We ran r2SCAN on HSE06 geometries on Co on La's site in hexagonal La2O3 [P-3m1] (charge +3, spin 5/2, about Cs symmetry, nucleus: O with 1 Co at 1.80 Å and 3 La at 2.59 to 2.75 Å, 1.8 Å from the atom with the most spin, mean of 2 alike) (remark: a lower, rearranged state exists) and found that its electric quadrupole interaction constant eQV_zz/h of O-17 is 1.85 MHz and its net spin within the atom's Voronoi cell is 0.450 electrons.
When TiO2 (anatase, 16 f.u.) with Ti partially replaced by 1 In and 1 P (lowest-energy arrangement found, stress-free relaxation, space group Pm, anatase axes a ≤ b, mechanically clamped single domain at 0 K) is calculated with r2SCAN+rVV10 with PBEsol's Born charges and ε∞ (remark: this method missed its lab check; the cell is polar, so this may be a frozen ferroelectric's response), the relative permittivity ε_r in the a direction from the D–E chord between ±1 MV/cm is 63.8, the ΔP_a at E = 1 MV/cm is 5.56 μC cm⁻² and the stored energy density at 1 MV/cm along a is 2.49 J/cm³.
We ran hybrid DFT (HSE06) on S on O's site next to Si on Hf's site in monoclinic HfO2 [P21/c] (charge +1, spin 1/2, on the O site with 4 Hf at a mean 2.20 Å, about C1 symmetry, nucleus: Hf with 6 O at 1.99 to 2.22 Å and 1 S at 2.57 Å, 2.57 Å from the atom with the most spin) (remark: this charge is never the stable one; the isotropic part lacks core polarization) and found that its A_iso(¹⁷⁷Hf) is 4.28 MHz and its dipolar ¹⁷⁷Hf hyperfine coupling constant T (A∥ = a_iso + 2T) is 4.24 MHz.
When Nb on Zr's site next to interstitial F in monoclinic ZrO2 [P21/c] (charge +1, spin 1/2, about C1 symmetry, nucleus: O with 1 F at 2.11 Å, 3 Zr at 2.20 to 2.25 Å and 1 O at 2.25 Å, with the most spin) is calculated with hybrid DFT (HSE06) (remark: a lower, rearranged state exists), the oxygen-17 hyperfine interaction tensor eigenvalue closest to zero is 55.0 MHz, the ¹⁷O A-tensor eigenvalue of intermediate magnitude is 55.2 MHz, the oxygen-17 hyperfine interaction tensor eigenvalue farthest from zero is -297 MHz and the core-polarisation term of the isotropic ¹⁷O HFCC is 101 MHz.
When a C atom (bonded to 2 H, O and C; C-O 1.41 Å, C-C 1.52 Å; one of 3 alike) of intact adsorbed Ti(OEt)4 on α-Al2O3 (0001) (hydroxylated, bridging OH: 15.3 nm⁻²) (adsorbate coverage of 0.73 per nm²) is calculated with PBEsol ΔSCF on r2SCAN+rVV10 geometries (remark: not checked against measurements), the core-level C 1s binding-energy shift (relative to C bonded to 2 H, O and C in gaseous Ti(OEt)4) is -0.77 eV.
We ran HSE06 on r2SCAN geometries on a Ga atom (bonded to 4 O; 3.29 Å from the defect) at an O vacancy with one H 2.2 Å away (charge -1; as H on metal; the missing O was bonded to 1 Ga and 3 Zn; the metals nearest to the vacant site are Ga at 1.5 Å, Zn at 1.7 Å, Zn at 1.8 Å, Zn at 2.0 Å and Ga at 3.3 Å) in a-GaZnO (Ga:Zn = 1:1) (remark: such values missed their lab check; a learned potential made the glass; metals trap two of the electrons) and found that its nuclear quadrupole coupling constant C_Q of ⁷¹Ga is -26.1 MHz.
We ran harmonic transition-state theory on r2SCAN+rVV10//rev-vdW-DF2 on CH3CH2OH(ads) → CH2CH2OH(ads) + H(ads) on Ru(0001) with 1.3 nm⁻² of preadsorbed 1,5-cyclooctadiene (1.59 nm² cell, cod: 1,5-cyclooctadiene) (remark: the same calculation in rev-vdW-DF2 missed its lab check on clean surfaces' barriers; any barrier to entering the layer is left out) and found that its log10(reaction probability per collision from the gas) at 300 °C, site blocking by the layer ignored is -1.9.
When BH3 adsorbed on Rh(111) precovered with 2.5 Me-amd per nm² (1.57 nm² cell, Me-amd: N,N'-dimethylacetamidinate) is calculated with rev-vdW-DF2, the shortest B–Rh bond length between adsorbate and surface is 2.13 Å, the shortest H–Rh bond length between adsorbate and surface is 1.82 Å and the max. B-H bond length (adsorbate) is 1.31 Å.
When the reaction Si-Si + NH3 → Si-NH2 + H-Si of one molecule with one Si-Si bond in silicon-rich hydrogenated amorphous silicon nitride (SiN:H) with 13% H (modelled as Si52N56H16) (at one 2.36 Å bond picked as typical, with the attacked Si bonded to 1 H, 2 N and 1 Si, and the leaving Si to 3 N and 1 Si at angles of 104°, 107° and 116° to the bond) is calculated with transition-state theory on r2SCAN+rVV10 (remark: not checked against measurements; the glass is a bond-switching model; may be several orders of magnitude too high; no tunnelling or back reaction), the log₁₀ of the elementary-step rate constant in s⁻¹ once the molecule has reached the bond, at 25 °C is -6.8 and the log10 per-bond rate (s⁻¹, equilibrated with 1 bar of gas, 25 °C) is -33.1.
We ran RPBE on r2SCAN geometries on Li migration by the interstitial mechanism in Hf [P63/mmc] (remark: not checked against measurements; activation energies built on it missed their lab check) and found that its E_m along [001] is 0.17 eV and its 3D migration barrier is 0.63 eV.
When the Re_Ga defect in ordered Ga0.5Al0.5Sb [P-4m2, tetragonal] (alloy with an ordered atomic arrangement) is calculated with DD-RSH-CAM (remark: a charge may not be stable), the lowest stable defect charge state is -1 e.
When a Ga atom (bonded to 4 O at 1.82 to 1.90 Å) (the highest in coupling of 3 such) in a-InGaO (In:Ga = 1:5) (pristine structure from quench run 8) is calculated with LAK on r2SCAN geometries (remark: such values missed their lab check; a learned potential made the glass), the nuclear quadrupole coupling constant C_Q of ⁷¹Ga is 21.6 MHz.
We ran HSE06 (partly with r2SCAN force constants) + T-matrix on Zr on C's site in 4H-SiC [P63mc] (4H polytype, quasi-cubic (k) C site, charge +1, 1 unpaired electron, Zr relaxed off the site) (remark: not checked against measurements; the defect's scattering is probably a little low; a charged defect's resonance can depend on the cell's size; leaves out scattering by the defect's spin or reorientation; from a small supercell, whose images affect the defect strongly) and found that its minimum resonant phonon-scattering frequency, sharp or broad, from the phase shifts δ(ω) is 4.6 THz.
We ran PBEsol on r2SCAN geometries on vanadium in place of an iridium atom in amorphous Ir45Ta55 (average over sites) (remark: not checked against measurements; a learned potential made the glass; only 2 sites gave a value; sites were chosen for an easy hop of the host's atom) and found that its vacancy binding energy, E_b, with a neighbouring Ir vacancy (positive if attractive) is -0.39 eV.
When a surface Si atom (bonded to 3 Si, and to Al of the adsorbate; 1.0 Å below the adsorbate-free surface's top heavy atom; one of 2 alike) beside reacted AlMe3 (split into C2H6Al (on Si) and CH3 (on Si)) on bare Si(111), with adatoms and rest atoms (2×2) (coverage 0.65 per nm²) is calculated with HSE06 ΔSCF on r2SCAN+rVV10 geometries (remark: its lab check passed, but had no case like this; the real surface's full reconstruction is left out; other products may be lower), the BE(Si 2p3/2) relative to E_vac of the surface prior to adsorption (single-line experimental calibration) is 103.44 eV and the Si 2p3/2 relative binding energy (substrate line set to zero) is -0.67 eV.
We ran PBE0-D3(BJ)//ωB97X-D3(BJ) on the gas-phase dissociative electron attachment e⁻ + MnCp(CO)(NH3) → Mn(CO)(NH3)⁻ + Cp (remark: not checked against measurements; a ground state's spin is unsure) and found that its thermodynamic threshold (T = 0 K) is 2.93 eV.
We ran LAK on r2SCAN geometries on an O atom (bonded to 2 In, 1 Ga and 1 Zn; 2.72 Å from the defect) at an O vacancy with one H 2.6 Å away (charge -1; as H on metal; the missing O was bonded to 2 In and 2 Zn; the metals nearest to the vacant site are Zn at 1.6 Å, In at 1.9 Å, In at 2.1 Å, Zn at 2.5 Å and Zn at 3.5 Å) in amorphous 2:1:1 indium-gallium-zinc oxide (remark: such values missed their lab check; a learned potential made the glass; metals trap two of the electrons, and in HSE06 such forms are almost never as stable as charge +1) and found that its ¹⁷O C_Q is -2.88 MHz.
We ran dielectric-dependent r2SCAN hybrid on r2SCAN geometries on P on N's site at the threading edge (a-type) dislocation in AlN [P63mc] (Burgers vector 1/3⟨11-20⟩, line along [0001], glide plane (1-100), core structure: 4 ring, one defect per 10.0 Å of line) (remark: the same calculation in r2SCAN missed its lab check in Si; the clean core has a lower form, which was corrected for; the core shifts or is rebuilt, so it depends on the defects' spacing) and found that its segregation energy to the dislocation for charge state 0, sign chosen so that positive means attraction is 3.89 eV.
We ran BEEF-vdW on rev-vdW-DF2 geometries on an ordered monolayer of the phosphonic acid C7H9O3P (R-PO(OH)2 → RPO3H* + ½ H2, R = benzyl) on adsorbate-free NiAl(110) (remark: this kind of calculation missed its lab check) and found that its molecular surface concentration (3.46 or 4.33, whichever has the lower energy per molecule) is 3.46 molecules/nm².
When Sc on Nb's site in B-Nb2O5 [C2/c] is calculated with hybrid DFT (HSE06) (remark: less sure for a partly filled d or f shell; the host's gap is unsure), the E(0/-2) - E_VBM is 1.25 eV and the E_CBM - E(0/-2) is 2.83 eV.
We ran RPBE//r2SCAN+rVV10 on the etch step (*N)2(*NH)SiF + HF(g) + HF(g) → (*N)(*NH)SiF2 + *NH + HF(g) (HF breaking the Si-N back bond (to *N), with a second HF as the proton's relay) on β-Si3N4(0001) with 6.0 F and 6.0 NH per nm² (1.50 nm² cell) (remark: not checked against measurements) and found that its simultaneous adsorption energy of both reactant molecules (below zero when bound) is -0.18 eV.
When the C_i defect in ordered Mg0.125Zn0.875Se [F-43m, cubic] (alloy with an ordered atomic arrangement) is calculated with G0W0@r2SCAN + r2SCAN relaxation energies (remark: a lower state may be missing; the host's gap may be too narrow; not converged with the cell's size; not checked against measurements), the E(+2/+1) - E_VBM is 0.77 eV.
When a (001)-oriented polar orthorhombic Hf0.5Zr0.5O2 film (space group Pca2_1) between two short-circuited RuAl(110) electrodes (8 ML (cation planes), ordered, CsCl-type RuAl strained in-plane to the film, sharp interfaces, single domain, cubic-fluorite reference for P, 1/2 extra N per terminal cation at the top interface, P toward the top interface) is calculated with RPBE on r2SCAN+rVV10 geometries (remark: not checked against measurements; includes any change in the interface's reconstruction), the formation energy with respect to the stoichiometric interface and N2 at 0 K, without corrections is -0.79 eV per N added.
When an O atom (bonded to 2 In, 1 Ga and 1 Zn; 3.44 Å from the defect) at an O vacancy with one H 3.2 Å away (charge -1; as H on metal; the missing O was bonded to 2 In, 1 Ga and 1 Zn; the metals nearest to the vacant site are Ga at 1.5 Å, In at 1.9 Å, In at 2.1 Å, Ga at 3.7 Å and In at 3.8 Å) in amorphous 4:1:1 indium-gallium-zinc oxide is calculated with HSE06 on r2SCAN geometries (remark: such values missed their lab check; a learned potential made the glass; it may ionize in a larger cell; metals trap two of the electrons, and in HSE06 such forms are almost never as stable as charge +1; includes a lasting rearrangement of the glass), the ¹⁷O C_Q is -1.89 MHz.